First-principles data

HSE06 ΔSCF on r2SCAN+rVV10 geometries gives a B atom (bonded to 3 F, and to O of the surface) of intact adsorbed BF3 on OH- and NH-covered beta-phase Si<sub>3</sub>N<sub>4</sub>(0001) (6.0 and 6.0 per nm², respectively) (at a coverage of 0.67/nm²) (remark: its lab check passed, but had no case like this; the surface is metastable, as it has a lower form; a bond of the surface opens) a core-level B 1s binding energy (from the vacuum level of the adsorbate-free surface, calibrated to one measured line) of 198.91 eV.

RPBE ΔSCF on r2SCAN+rVV10 geometries predicts that a B atom (in BCl2; bonded to 2 Cl, and to 2 Pt of the surface) of the adsorbed product of the step BCl3 → BCl2* + Cl* on pristine Pt(111) (at a coverage of 0.94/nm²) (remark: its lab check passed, but had no case like this; the program warned about the relaxation's electronic state; the product may have lower forms) has a core-level B 1s binding energy (from the Fermi level, calibrated to one measured line) of 190.50 eV.

r2SCAN ΔSCF on r2SCAN+rVV10 geometries gives a B atom (bonded to 3 F, and to O of the surface) of intact adsorbed BF3 on hydroxylated m-HfO<sub>2</sub>(001) at a bridging OH coverage of 7.6 nm⁻² (at a coverage of 0.95/nm²) (remark: its lab check passed, but had no case like this) a core-level B 1s binding energy (from the vacuum level of the adsorbate-free surface, calibrated to one measured line) of 199.28 eV.

PBEsol ΔSCF on r2SCAN+rVV10 geometries gives a B atom (bonded to 3 Cl, and to N of the surface) of intact adsorbed BCl3 on distorted cubic TaN(100) without adsorbates (at a coverage of 0.65/nm²) (remark: its lab check passed, but had no case like this; the thin slab distorts; the surface is metastable, as it has a lower form; the slab is probably too thin, so it may be 0.4 eV off; a bond of the surface opens) a core-level B 1s binding energy (from the Fermi level, calibrated to one measured line) of 192.99 eV.

HSE06 ΔSCF on r2SCAN+rVV10 geometries gives a B atom (in BCl2; bonded to 2 Cl, and to O of the surface) of reacted BCl3 (split into BCl2 (on O and Zn) and Cl (on Zn)) on bare wurtzite ZnO(10-10) surface (at a coverage of 0.75/nm²) (remark: its lab check passed, but had no case like this; other products may be lower; less sure, as electrons probably drifted into a level that the hole pulls down) a core-level B 1s binding energy (from the vacuum level of the adsorbate-free surface, calibrated to one measured line) of 198.62 eV.